DFT results

Q: What does HSE06 give for Y$_{4}$Hg$_{3}$Zn (#123) (at 8 GPa)?
A: The theoretical band gap is 0.00 eV.

Q: What does r2SCAN+D4 give for MgCd$_{3}$Zn$_{3}$S$_{7}$ (#160)?
A: The theoretical band gap is 2.00 eV.

Task: estimate the rVV10 result for ZnGaNO (#26) (in the ZnAlNO lattice).
Answer: theoretical band gap 1.40 eV

Q: What does r²SCAN give for Mg$_{2}$SeTe (#166) ((0001) plane strained biaxially by -2.4%, remaining dimensions unchanged)?
A: The theoretical band gap is 0.90 eV.